Simulation summary

The reaction Ag* + DME(g) → Ag(DME)* (DME = 1,2-dimethoxyethane) at a top Ag atom (originally bonded to 4 Cl) on AgCl(100) (1.81 nm² cell) was studied in rev-vdW-DF2//r²SCAN+rVV10 (remark: not checked against measurements; the whole slab distorted, so it may not be the real surface), where its reaction energy ΔE for taking up the ligand equals -0.63 eV.

Within ωB97M-V//r²SCAN+rVV10, the reaction Ga(NH2)* + F* + NH3(g) → Ga(NH2)2* + HF(g) at a top Ga atom (originally bonded to 5 F) on 5-fold site on the GaF$_3$(01$\bar{1}$2) surface (2.01 nm² surface cell) (remark: not checked against measurements; a state may be metastable) is found to have a reaction energy ΔE for taking up the ligand of 0.14 eV.

The reaction Zr(CH3COO)3* + F* + CH3COOH(g) → Zr(CH3COO)4* + HF(g) at a top Zr atom (originally bonded to 6 F; already out on the surface, 6.4 Å from its lattice site) on m-ZrO$_2$($\bar{1}$11) fluorinated to 18.0 F per nm² (rebuilt surface, 1.33 nm² simulation cell) was studied in r²SCAN+rVV10 (remark: not checked against measurements; includes a rearrangement of the surface; the surface has many rebuilt forms, and lower ones may exist; the surface is metastable, as it has a lower form), where its reaction energy ΔE for taking up the ligand equals 0.10 eV.

The reaction Ga(acac)* + Hacac(g) → Ga(acac)2* + H* (on O) at a top Ga atom (originally bonded to 3 O) on β-Ga$_2$O$_3$ (010), clean surface (1.37 nm² surface cell) was studied in r²SCAN+rVV10 (remark: not checked against measurements; a state may be metastable; crowded by its periodic images; the surface is metastable, as it has a lower form), where its reaction energy ΔE for taking up the ligand equals -2.38 eV.